DFT results

| Compound | System | Method | Remark | Result |
|---|---|---|---|---|
| the gas-phase dissociative ionization e⁻ + CF3CN → CF2CN⁺ + F + 2 e⁻ | parent molecule: trifluoroacetonitrile | ωB97M-V//ωB97X-D3(BJ) | - | thermochemical onset at 0 K 14.46 eV |
| extra H atom at an interstitial site near the amorphous Al2O3/amorphous InGa3Zn2O8 interface | 5.7 Å inside a-Al2O3 from interface 2, coordinated by 1 O (q = +1) or 2 Al (q = -1) | DFT-HSE06 | one site in one model; a metastable level; its depth differs with its charge; this method missed its lab check | ε(0/-1) − E_VBM, a-InGa3Zn2O8 2.13 eV; depth of the (0/-1) defect level below the conduction band edge of amorphous InGa3Zn2O8 0.73 eV; ε(0/-1) − E_VBM, a-Al2O3 1.86 eV; depth of the (0/-1) defect level below the conduction band edge of amorphous Al2O3 3.58 eV |
| amorphous multicomponent oxide with In, Ga and Zn cations in a mole ratio of 3:1:1 | In atom (bonded to 6 O at 2.11 to 2.36 Å), defect-free quenched configuration #1 | r2SCAN with semicore states | such values missed their lab check, which had only other elements; a learned potential made the glass | quadrupole coupling constant C_Q of ¹¹⁵In 179 MHz |
| bare TiN(100) surface | bis(ethylcyclopentadienyl)ruthenium adsorbed on a full inhibitor layer of chlorotrimethylsilane (bound by SiMe3Cl → SiC3H9* + Cl*; 2.2 per nm²), A = 1.78 nm² per cell | transition-state theory on optB88-vdW//r2SCAN+rVV10 | not checked against measurements; with estimated vibrations | Arrhenius activation energy for molecular desorption (250 °C) 0.89 eV; lg(k_des/s⁻¹), molecular desorption, T = 150 °C 7.7; lg(k_des/s⁻¹), molecular desorption, T = 250 °C 9.7; lg(k_des/s⁻¹), molecular desorption, T = 350 °C 11.1 |